Simulation summary

Compound	Symmetry	Case	Method	Remark	Surface energy [J/m2]
Co4 Fe1 V3	Im3̄m	(321)-oriented surface	r2SCAN+rVV10	-	3.21
NbN	Fm-3m	(110) surface	r2SCAN	perhaps lowered by a distortion	1.83
Au1 Co1 O2	P6₃/mmc	(101̄1)-oriented surface, without spin polarization	r2SCAN	may be polar	1.45
cubic La₂O₃	-	(111)-oriented surface	r2SCAN	-	0.75
B4 Sc1 Ta1	Immm	(001)-oriented surface	r2SCAN	-	3.83
Co5 Ge5 Li1 Mo4	I4̄	(130)-oriented surface, without spin polarization	r2SCAN+rVV10	-	2.71
S1 Se1 Tl2	P4/mbm	(100)-oriented surface	r2SCAN+rVV10	-	0.34
C6 Fe2 Mn1 Y3	Amm2	(302)-oriented surface	r2SCAN	-	1.66
Ir8 Ni8 Sc6 Si7	Fm3̄m	(111)-oriented surface, without spin polarization	r2SCAN	-	1.85
Cd2 La1	P6/mmm	(101̄1)-oriented surface	r2SCAN	-	0.78
Cu1 Rh1 Zn2	Fm3̄m	(211)-oriented surface	r2SCAN	-	1.64
V1 W1	Pm3̄m	(310)-oriented surface	r2SCAN	-	3.49